orthorhombic MnNiGe [Pnma], (010) surface, 5.4 Å film by DFT-r2SCAN -> total magnetic moment per atom 1.4 Bohr magnetons per atom
Co3B [Pnma, #62], (100)-oriented surface, thickness t = 12.7 Å by DFT-PBEsol -> total magnetic moment per atom 0.9 Bohr magnetons per atom
LaTa2Fe3 [P4/mmm, #123], (110)-oriented surface, thickness t = 8.6 Å by HISS -> total magnetic moment per atom 0.8 Bohr magnetons per atom
Ba2CoB2O6 [C2/m], (100) surface, 12.5 Å film by HISS (remark: not the ground state) -> total magnetic moment per atom 0.3 Bohr magnetons per atom
BaNiO2 [P3_121, #152] by OFR2 -> total magnetic moment per atom 0.5 Bohr magnetons per atom
Fe2Pd8Al [C2/m, #12] by DFT-r2SCAN -> total magnetic moment per atom 0.7 Bohr magnetons per atom
FrRbMnF6 [F-43m, #216], (110)-oriented surface, thickness t = 9.4 Å by HISS -> total magnetic moment per atom 0.3 Bohr magnetons per atom
CuNb2O6 [P-1], (100) surface, 14.6 Å film by HLE16 (remark: not the ground state) -> total magnetic moment per atom 0.1 Bohr magnetons per atom
Fe2Pt, (001)-oriented film, t ≈ 11 Å, outermost Fe atoms replaced with Cu by DFT-r2SCAN -> total magnetic moment per atom 1.7 Bohr magnetons per atom
Ru5Co2 [R-3m, #166], (11-20)-oriented surface, thickness t = 4.0 Å by DFT-PBEsol -> total magnetic moment per atom 0.4 Bohr magnetons per atom
BaCuMnSe3 [Cmcm], (110) surface, 7.6 Å film by optB88-vdW -> total magnetic moment per atom 0.7 Bohr magnetons per atom
LiVSi2O6 pyroxene by rVV10 -> total magnetic moment per atom 0.2 Bohr magnetons per atom
Fe3S [I-4], (100) surface, 8.9 Å film by DFT-HSE06 -> total magnetic moment per atom 2.1 Bohr magnetons per atom
SrFe2ZrO6 [Pmn2_1, #31], (110)-oriented surface, thickness t = 8.8 Å by DFT-HSE06 (remark: not the ground state; doubtful: the cells may be in different spin or electronic states, so their differences needn't come from the stated change) -> total magnetic moment per atom 0.9 Bohr magnetons per atom
FePtCu2 [P4mm], (110) surface, 3.8 Å film by DFT-PBEsol -> total magnetic moment per atom 0.9 Bohr magnetons per atom
BaSrRu2O6 [I-42m, #121], (100)-oriented surface, thickness t = 11.1 Å by DFT-PBEsol -> total magnetic moment per atom 0.3 Bohr magnetons per atom
Cr4ZnC2P [P-6m2, #187], (11-20)-oriented surface, thickness t = 7.2 Å by DFT-PBEsol -> total magnetic moment per atom 0.3 Bohr magnetons per atom
Co3Si [I4/mmm, #139], (100)-oriented surface, thickness t = 5.3 Å by EV93 -> total magnetic moment per atom 1.0 Bohr magnetons per atom
Fe2CoNi3 [Cmmm], (010) surface, 20.9 Å film by WC -> total magnetic moment per atom 1.5 Bohr magnetons per atom
VSn2, (0001)-oriented film, t ≈ 7 Å, outermost Sn atoms replaced with Pb by TASK -> total magnetic moment per atom 1.2 Bohr magnetons per atom
YMn3Al2Ga2O12 [C2/m, #12] by DFT-PBEsol (remark: not the ground state) -> total magnetic moment per atom 0.6 Bohr magnetons per atom
Li2UN2 [P-3m1, #164], (11-20)-oriented surface, thickness t = 3.4 Å by HSEsol -> total magnetic moment per atom 0.4 Bohr magnetons per atom
RhNiCu2 [C2/m, #12], (010)-oriented surface, thickness t = 3.8 Å by DFT-PBEsol -> total magnetic moment per atom 0.3 Bohr magnetons per atom
TaRu, (010)-oriented film, t ≈ 10 Å, outermost Ru atoms replaced with Co by HSE12s -> total magnetic moment per atom 0.4 Bohr magnetons per atom